Calculated properties

Crystal & Case & Theory & Remark & Indium-115 quadrupolar coupling C_Q [MHz] \\
\hline
low-density a-InGaZnO$_{4}$ model with ρ = 4.75 g·cm⁻³ & In atom (bonded to 5 O at 2.05 to 2.21 Å), defect-free, quenched sample 1 & LAK on r2SCAN geometries & such values missed their lab check, which had only other elements; a learned potential made the glass & 302 \\